Within ωB97X-D3(BJ), the gas-phase protolysis SiCl2(NH2)2 + NH3 → SiCl(NH2)3 + HCl is found to have a d(Si–N) of the new bond in the first product of 1.71 Å, a BO_Mayer(Si–N) of the new bond in product 1 of 1.23, a q_Si (Hirshfeld, product 1) of 0.44 e, a distance between the newly bonded H and Cl atoms in the second product of 1.28 Å and a Mayer bond order of the new H-Cl bond in the second product of 0.99.
Within B3LYP-D4/C-PCM, the first intermediate of the wet-etch step in which aqueous HF breaks the Si-N bond of the silicon nitride cluster SiF3-NHSiH3 (2 further explicit waters, etchant at 1 mol/L, associative path; at this point: adduct) is found to have a Si-N bond distance (bond to the leaving group) of 1.749 Å.
Within B3LYP-D4/C-PCM, the first saddle point on the pathway for aqueous-phase Si–N cleavage by HF in a Si(OH)3–NH2 cluster representing silicon nitride (1 further explicit water, etchant at 1 mol/L, associative path; at this point: Si-F forms) is found to have a Si-N bond distance (bond to the leaving group) of 1.829 Å, a magnitude of the imaginary wavenumber of 104 cm-1, an incipient Si–F bond length of 2.762 Å and a ∠(incoming group···central atom–leaving group) of 166 °.
Within B3LYP-D4/C-PCM, the first intermediate of the wet-etch step in which aqueous HF breaks the Si-N bond of the silicon nitride cluster Si(NH2)2(OH)-NHSiH3 (1 further explicit water, etchant at 1 mol/L, associative path; at this point: adduct) is found to have a Si-N bond distance (bond to the leaving group) of 1.735 Å, a silicon–fluorine distance in the new bond of 1.721 Å and a ∠(new ligand–central atom–leaving group) of 91 °.
the second intermediate formed during Si–N scission of the Si3N4 model cluster SiF3-N(SiH3)2 by HF2⁻ in water (2 further explicit waters, etchant at 1 mol/L, associative path; at this point: adduct) was studied in B3LYP-D4/C-PCM, where its Si-N bond distance (bond to the leaving group) equals 1.824 Å.
Within B3LYP-D4/C-PCM, the fourth intermediate in the aqueous cleavage of the Si-N bond of Si(NH2)F2-N(SiH3)2 (a cluster model of silicon nitride) by F⁻ with NH4⁺ (3 further explicit waters, etchant at 1 mol/L, its parts already together, associative path; at this point: adduct) is found to have a Si-N bond distance (bond to the leaving group) of 1.962 Å, a silicon–oxygen distance in the new bond of 1.741 Å and a ∠(new ligand–central atom–leaving group) of 91 °.
Within B3LYP-D4/C-PCM, the intermediate in aqueous HF cleavage of the Si-N bond of Si(OH)3-NH2, a Si3N4 cluster model (6 further explicit waters, etchant at 1 mol/L, associative path; at this point: adduct) is found to have a Si-N bond distance (bond to the leaving group) of 1.963 Å, a silicon–fluorine distance in the new bond of 1.708 Å and a ∠(new ligand–central atom–leaving group) of 179 °.
the intermediate in the aqueous cleavage of the Si-N bond of Si(CH3)(OH)2-NHSiH3 (a cluster model of SiCN) by two HF (3 further explicit waters, etchant at 1 mol/L, its parts already together, associative path; at this point: adduct) was studied in B3LYP-D4/C-PCM, where its Si-N bond distance (bond to the leaving group) equals 2.076 Å, its silicon–fluorine distance in the new bond equals 1.711 Å and its ∠(new ligand–central atom–leaving group) equals 174 °.
the third intermediate (INT3) in the aqueous HF cleavage of the Si-N bond of SiF3-NHSiF3, a silicon nitride cluster model (3 further explicit waters, etchant at 1 mol/L, associative path; at this point: adduct) was studied in B3LYP-D4/C-PCM, where its Si-N bond distance (bond to the leaving group) equals 2.033 Å, its silicon–oxygen distance in the new bond equals 1.842 Å and its ∠(new ligand–central atom–leaving group) equals 87 °.
the third transition state in the aqueous cleavage of the Si-N bond of Si(NH2)F2-NHSiH3 (a cluster model of silicon nitride) by OH⁻ with N(CH3)4⁺ (3 further explicit waters, etchant at 1 mol/L, its parts already together, associative path; at this point: Si-N breaks and H transfer) was studied in B3LYP-D4/C-PCM, where its Si-N bond distance (bond to the leaving group) equals 2.372 Å and its magnitude of the imaginary wavenumber equals 254 cm-1.
Within B3LYP-D4/C-PCM, the fourth TS on the aqueous pathway for OH⁻-induced Si–N bond cleavage in the SiF3–NHSi(CH3)3 cluster representing SiCN (3 further explicit waters, etchant at 1 mol/L, associative path; at this point: Si-N breaks) is found to have a Si-N bond distance (bond to the leaving group) of 2.625 Å and a magnitude of the imaginary wavenumber of 72 cm-1.
Within B3LYP-D4/C-PCM, the intermediate in the aqueous cleavage of the Si-N bond of SiH(OH)2-NHSiH3 (a cluster model of silicon nitride) by HF with H3PO4 (3 further explicit waters, etchant at 1 mol/L, its parts already together, associative path; at this point: adduct) is found to have a Si-N bond distance (bond to the leaving group) of 2.056 Å, a silicon–fluorine distance in the new bond of 1.693 Å and a ∠(new ligand–central atom–leaving group) of 178 °.
the third transition state in the aqueous cleavage of the Si-N bond of Si(CH3)(OH)2-NHSiH3 (a cluster model of SiCN) by water (helped by NH3) (3 further explicit waters, etchant at 1 mol/L, associative path; at this point: Si-N breaks) was studied in B3LYP-D4/C-PCM, where its Si-N bond distance (bond to the leaving group) equals 2.346 Å and its magnitude of the imaginary wavenumber equals 105 cm-1.
TS2 for aqueous Si–N hydrolysis of Si(CH3)2(NH2)-NHSiH3 (SiCN cluster model) by H2O (3 further explicit waters, in pure water, associative path; at this point: Si-N breaks and 2 H transfers) was studied in B3LYP-D4/C-PCM, where its Si-N bond distance (bond to the leaving group) equals 1.975 Å and its magnitude of the imaginary wavenumber equals 1034 cm-1.
Within B3LYP-D4/C-PCM, the second transition state for cleavage of the Si-N bond in the silicon nitride cluster model Si(NH2)(OH)2-N(SiH3)2 by aqueous H2F3⁻ (3 further explicit waters, etchant at 1 mol/L, associative path; at this point: Si-F forms and H transfer) is found to have a Si-N bond distance (bond to the leaving group) of 1.781 Å, a magnitude of the imaginary wavenumber of 133 cm-1, an incipient Si–F bond length of 2.286 Å and a ∠(incoming group···central atom–leaving group) of 171 °.
Within B3LYP-D4/C-PCM, the first intermediate in the aqueous cleavage of the Si-N bond of SiF3-N(SiH3)2 (a cluster model of silicon nitride) by HF (1 further explicit water, etchant at 1 mol/L, associative path; at this point: adduct) is found to have a Si-N bond distance (bond to the leaving group) of 1.727 Å.
Within B3LYP-D4/C-PCM, the second transition state in the aqueous cleavage of the Si-N bond of SiF3-NHCH3 (a cluster model of SiCN) by water (3 further explicit waters, in pure water, associative path; at this point: H transfer) (remark: a structure keeps a stray imaginary mode) is found to have a Si-N bond distance (bond to the leaving group) of 1.736 Å and a magnitude of the imaginary wavenumber of 346 cm-1.
the third transition state in the aqueous cleavage of the Si-N bond of Si(SiH3)2(NH2)-NHSiH3 (a cluster model of silicon-rich nitride) by HF2⁻ (3 further explicit waters, etchant at 1 mol/L, associative path; at this point: H transfer) was studied in B3LYP-D4/C-PCM, where its Si-N bond distance (bond to the leaving group) equals 1.939 Å and its magnitude of the imaginary wavenumber equals 1029 cm-1.
Within B3LYP-D4/C-PCM, the fourth intermediate in the aqueous cleavage of the Si-N bond of Si(NHSiH3)(NH2)2-NHSiH3 (a cluster model of silicon nitride) by two HF (3 further explicit waters, etchant at 1 mol/L, its parts already together, associative path; at this point: adduct) is found to have a Si-N bond distance (bond to the leaving group) of 1.923 Å.
the second intermediate along the NH3-mediated Si–N hydrolysis pathway of an aqueous Si(NHSiH3)(NH2)2-NHSiH3 cluster representing Si3N4 (3 further explicit waters, etchant at 1 mol/L, associative path; at this point: adduct) was studied in B3LYP-D4/C-PCM, where its Si-N bond distance (bond to the leaving group) equals 1.747 Å, its silicon–oxygen distance in the new bond equals 1.727 Å and its ∠(new ligand–central atom–leaving group) equals 94 °.
Within B3LYP-D4/C-PCM, the intermediate in aqueous H3PO4 cleavage of the Si-N bond of Si(NH2)3-NH2, a Si3N4 cluster model (2 further explicit waters, etchant at 1 mol/L, associative path; at this point: adduct) is found to have a Si-N bond distance (bond to the leaving group) of 1.972 Å, a silicon–oxygen distance in the new bond of 1.684 Å and a ∠(new ligand–central atom–leaving group) of 87 °.